Within hybrid DFT (HSE06), Tl2CeScTe4 (space group P2/m) is found to have a theoretical smallest direct gap of 0.94 eV.

MgCuIn2 (space group Cmcm) was studied in DFT (r2SCAN), where its Cu 3d PDOS at E_F (states/eV/Cu atom) equals 0.046, its In 5s PDOS at E_F (states/eV/In atom) equals 0.070 and its In 5p PDOS at E_F (states/eV/In atom) equals 0.29.